Simulation summary

double perovskite Bi2MnNiO6 (P21/c), Sn_Bi, 1 of 8 replaced by DFT-r2SCAN -> energy of substitution 0.0 eV